First-principles data

crystal  space group  method  remark  energy of mixing ΔE_mix (reference states: La2GaAl2Ge and La2GaAl2Sn, both in space group P-6m2) [meV/atom]
Al4Ga2GeLa4Sn  Imm2  r2SCAN  doubtful: the cell and its end members may not have kept one structure  -0.845